DFT-r2SCAN predicts that Gd2Fe3Ni7(10-3) (space group C2/m, no. 12) has a γ_surf of 2.00 J/m².
r2SCAN+rVV10 predicts that GePo (space group P2_13, no. 198) has a volume of 29.1 Å³ per atom.
Boltzmann equation in r2SCAN+U predicts that Pb2WO5 (space group C2/m, no. 12) (temperature: 300) has a mean relative phonon linewidth at 300 K (BTE, r2SCAN+U) of 25.04 %.
r2SCAN, from the optical spectrum predicts that Li3CuS8 (space group P21212) has an intraband plasma frequency of 2.82 eV.
DFT-r2SCAN predicts that Li3MgB6C6 (space group P-31m, no. 162) has a volume of 8.7 Å³ per atom.
DFT-r2SCAN predicts that MgTi4N4 (space group I4/m, no. 87) has a shear modulus of 148 GPa and an elastic modulus (E) of 361 GPa.
an independent-particle absorption spectrum (r2SCAN, shifted to HSE06's gap) predicts that LaTcO5 (space group Cc, no. 9) has a calculated blueshift of the optical absorption onset from the electronic band gap of 0.31 eV, a Δn at 589 nm of 0.442 and a n(589 nm) of 2.49.
DFT-r2SCAN gives Cr3Co2CP (space group Fd-3m, no. 227) a shear modulus of 124 GPa and an elastic modulus (E) of 310 GPa.
DFT-r2SCAN gives Ta4Be2C5 (space group P-3m1, no. 164) a ρ(300 K) for 8 nm × 8 nm wire from r2SCAN of 35.6 uOhm cm.
DFT-HSE06 predicts that Ga2Al3SeI8Br (space group P1, no. 1) has a calculated minimum direct energy gap of 4.11 eV.
DFT-PBEsol predicts that CaLaWO4F3 (space group Cc, no. 9) has a net magnetization of 0.00 μB per atom.
DFT-r2SCAN predicts that LiLaTi2Te6 (space group Cmc21) has a volumetric mass density of 5.32 g/cm^3, an energy above the lowest-energy combination of other phases of 112 meV/atom and an atomisation energy per atom of 3.88 eV atom⁻¹.
DFT-r2SCAN predicts that Bi2Te3-type diindium tritelluride has a transport spin polarisation P_t (negative for minority spin) of 0.00 %, an ω_p,min over all directions of 2.48 eV, a ħω_p (largest principal component) of 3.36 eV, a resistivity scaling figure of merit ρ_0 × λ of 43.8 10⁻¹⁶ Ω m², a resistivity × electron MFP, best axis of 29.9 10⁻¹⁶ Ω m² and a highest ρλ among the transport axes of 57.2 10⁻¹⁶ Ω m².
DFT-HSE06 predicts that MnBe6C2N2 (space group R-3m, no. 166) has a calculated minimum direct energy gap of 2.63 eV.
r2SCAN+rVV10 gives Li3Ti3V2Co5Ge5 (space group Imm2, no. 44) a volume of 12.5 Å³ per atom.
DFT-r2SCAN gives GaP3N6 (space group Fdd2, no. 43) a r2SCAN-BTE phonon thermal conductivity at 300 K, maximised over all directions of 28.13 W/m·K.
Boltzmann equation in PET-MAD, on a structure that the potential relaxed and DFT didn't gives BePd2S3 (space group P-4m2, no. 115) (temperature: 300) an average lattice thermal conductivity at 300 K from the Boltzmann transport equation with a machine-learned potential of 27.69 W/m·K, a lattice thermal conductivity along the most conductive direction at 300 K from the Boltzmann transport equation with a machine-learned potential of 37.17 W/m·K, a Boltzmann-transport lattice thermal conductivity κ_l along the poorest-conducting direction at 300 K from a machine-learned force field of 8.74 W/m·K, an anisotropy factor κ_lat(max)/κ_lat(min) at T = 300 K from the BTE with MLIP force constants of 4.25, a mean phonon thermal conductivity κ_ph at 300 K for isotopically pure material (Boltzmann transport, machine-learned force field) of 30.35 W/m·K and a mean frequency-normalised phonon linewidth at 300 K from MLIP-based Boltzmann transport of 0.35 %.
DFT-r2SCAN gives Sc2Hf2InGaN2 (space group P3m1, no. 156) a K_0 of 135 GPa.
DFT-r2SCAN predicts that AlHf7N8 (space group P3m1, no. 156) has a ΔE_f of -1.76 eV atom⁻¹.
r2SCAN, from the optical spectrum gives Ca3Sc4O8 (space group Cmcm) an intraband plasma frequency of 2.72 eV.
r2SCAN+U predicts that Cr2TiV2O10 (space group P2_1/c, no. 14) has a K_0 of 127 GPa.
DFT-r2SCAN gives LaPt4Ag (space group F-43m, no. 216) a volume of 18.6 Å³ per atom.
r2SCAN+rVV10 with the gap of HSE06, with independent particles gives In4Te7Se3 (space group P2/m, no. 10) a highest principal refractive index n_max (1550 nm) of 3.95.
DFT-HSE06 gives Ag2MgSiTe4 (space group Pmn2_1, no. 31) a calculated minimum direct energy gap of 1.52 eV.